## potassium azide (R-3m)
vdW-DF-cx results
hole eff. mass (directional harmonic avg.): 2.364 m0

## N4 Ta2 Zn1 (Fd-3m)
r2SCAN+D3(BJ)-ATM results
hole eff. mass (directional harmonic avg.): 0.323 m0

## Ag4SrPbO4 (C2)
PBEsol results
hole eff. mass (directional harmonic avg.): 1.328 m0
G_H: 11.64 GPa
Hill Young's modulus E_H: 32.09 GPa
maximum zone-centre phonon frequency ω_max of the modelled cell: 496.3 cm^-1
Poisson's ratio (Voigt–Reuss–Hill average): 0.379
longitudinal wave velocity of the polycrystalline aggregate: 2.809 km s⁻¹

## Pb1 S1 Se1 Zn1 (P3m1)
GLLB-SC results
hole eff. mass (directional harmonic avg.): 0.935 m0

## As2 Ca1 Li2 Sr1 (P-3m1)
TASK results
hole eff. mass (directional harmonic avg.): 0.317 m0

## Ca2Zn3CdSe4Te2 (P1)
r2SCAN+D3(BJ) results
hole eff. mass (directional harmonic avg.): 0.361 m0

## Bi1 F6 Sb1 (Amm2)
r2SCAN results
remark: doubtful
hole eff. mass (directional harmonic avg.): 2.491 m0

## As4 Br4 S1 Se3 (Cm)
SCAN results
hole eff. mass (directional harmonic avg.): 1.529 m0

## CdPbTe2 (R3m)
PBEsol results
hole eff. mass (directional harmonic avg.): 0.493 m0

## Mg5 S4 Se1 (I4/mmm)
r2SCAN results
hole eff. mass (directional harmonic avg.): 0.507 m0
G_H: 55.27 GPa
Hill Young's modulus E_H: 133.9 GPa
single-crystal elastic constant C11: 152.8 GPa
single-crystal elastic constant C12: 36.61 GPa

## Be1 Rb1 Sb1 (P-6m2)
mTASK results
remark: doubtful
hole eff. mass (directional harmonic avg.): 0.283 m0

## Cs1 S4 Tl1 Y2 (P-6m2)
r2SCAN results
hole eff. mass (directional harmonic avg.): 0.831 m0

## C1 Ga1 O1 Sc1 (R-3m)
PBEsol results
hole eff. mass (directional harmonic avg.): 0.295 m0
G_H: 109.5 GPa
Hill Young's modulus E_H: 272.2 GPa
single-crystal elastic constant C11: 362.8 GPa
single-crystal elastic constant C12: 86.08 GPa

## Ac4 As1 Br2 H4 P1 (C2/m)
r2SCAN+D3(BJ)-ATM results
remark: doubtful
hole eff. mass (directional harmonic avg.): 0.456 m0

## S1 Sc2 Se2 (R-3m)
LDA results
hole eff. mass (directional harmonic avg.): 0.609 m0
G_H: 26.01 GPa
Hill Young's modulus E_H: 64.57 GPa
single-crystal elastic constant C11: 121.6 GPa
single-crystal elastic constant C12: 28.16 GPa

## H5 K2 Sc1 (P4/mmm)
BLYP results
hole eff. mass (directional harmonic avg.): 2.754 m0